Simulation summary

1. FeCo4Ga3 (P4/mmm), (001) surface: r²SCAN surface energy γ 2.3 J m-2
2. Ba8Ca8CrMo7F56 (P1), (01-1) surface: r2SCAN+U surface energy γ 0.5 J m-2
3. BCePt3 (P4mm), (110) surface: r²SCAN surface energy γ 1.5 J m-2
4. C4CoPr3 (C2/m), (111) surface, no spin: r²SCAN surface energy γ 1.0 J m-2
5. NbNi4 (Imma), (121) surface, no spin: r²SCAN surface energy γ 2.4 J m-2
6. Mo2Nb2W3 (R-3m), (11-20) surface: r²SCAN surface energy γ 3.1 J m-2
7. FeGe2Mn3 (Ibam), (010) surface: r²SCAN surface energy γ 1.0 J m-2
8. Ni2Pt3Sr (P6/mmm), (11-21) surface: r²SCAN surface energy γ 1.6 J m-2
9. Ga5NiSc (P4/mmm), (112) surface, no spin: r²SCAN surface energy γ 1.0 J m-2
10. Ir6LuO36Y17 (P1), (210) surface: r²SCAN (remark: may be polar) surface energy γ 1.6 J m-2
11. ordered AgGa0.5Al0.5Te2 (I-4), (110) surface: r2SCAN+rVV10 (remark: perhaps lowered by a distortion) surface energy γ 0.6 J m-2
12. BiBrMgS2 (C2/m), (312) surface: r²SCAN surface energy γ 0.3 J m-2
13. Ti3NbAl2C2 (P3m1), (10-10) surface: LDA surface energy γ 2.4 J m-2
14. white tin (tin), (001) surface: r2SCAN+rVV10 surface energy γ 0.7 J m-2; vs experimental value: Sn (I41/amd): mean surface energy 0.68 J/m² (solid at melting point)
15. CaZn2As2 (P-3m1), (10-11) surface: r2SCAN+rVV10 surface energy γ 0.6 J m-2
16. TiZn (Fd-3m), (111) surface: r²SCAN surface energy γ 1.7 J m-2
17. Co5Ga2Mn (I4/mmm), (001) surface: r²SCAN surface energy γ 2.2 J m-2
18. CoGaHNd (P4/nmm), (102) surface: r²SCAN surface energy γ 1.2 J m-2
19. ZrCoCu (Imma), (010) surface: r²SCAN surface energy γ 2.1 J m-2
20. chalcopyrite zinc germanium phosphide, (001) surface: r²SCAN surface energy γ 1.0 J m-2
21. ZnC6O8N2·2H2O (C2/c), (11-1) surface: r2SCAN+rVV10 surface energy γ 0.2 J m-2
22. CuGaTe3Zn (Cm), (100) surface: r²SCAN (remark: may be polar) surface energy γ 0.4 J m-2
23. As2SeTe2 (R-3m), (0001) surface: r2SCAN+rVV10 surface energy γ 0.2 J m-2
24. B3Ir7Sn4 (P6_3/m), (12-30) surface: r²SCAN surface energy γ 1.4 J m-2